Simulation summary

When tetragonal intermetallic MoCo4Al5 (space group P4/mmm, No. 123) is calculated with DFT-HSE06 (remark: doubtful: the cells may be in different spin or electronic states, so their differences needn't come from the stated change), the DOS near E_F (about ±0.2 eV) is 0.282 states/eV per atom.
When tetragonal intermetallic Ti5Nb4Ir (space group P4/mmm, No. 123) (at the lattice parameters of Ti5Mo4Ir) is calculated with DFT-r2SCAN, the DOS near E_F (about ±0.2 eV) is 1.319 states/eV per atom.
When hexagonal platinum zinc germanide PtZn2Ge (space group P63/mmc, No. 194) is calculated with DFT (LDA), the DOS near E_F (about ±0.2 eV) is 0.171 states/eV per atom.
When trigonal S4Te2Zr3 (space group P3m1, No. 156) is calculated with DFT-r2SCAN, the DOS near E_F (about ±0.2 eV) is 0.205 states/eV per atom.
We ran HSEsol on orthorhombic intermetallic PtZn7Cd (space group Fmm2, No. 42) and found that its DOS near E_F (about ±0.2 eV) is 0.201 states/eV per atom.
We ran r²SCAN+D3(BJ) on monoclinic tantalum platinum sulfide TaPtS4 (space group P2/m, No. 10) (at a pressure of 0.5 GPa) and found that its DOS near E_F (about ±0.2 eV) is 0.530 states/eV per atom.
We ran r²SCAN+SOC on cubic CuLaO3 (at a pressure of 4 GPa) and found that its DOS near E_F (about ±0.2 eV) is 0.214 states/eV per atom.
We ran r²SCAN+rVV10 on tetragonal intermetallic CrRh5 (space group P4/mmm, No. 123) (+2.4% [100] uniaxial strain, lateral dimensions fixed) and found that its DOS near E_F (about ±0.2 eV) is 1.137 states/eV per atom.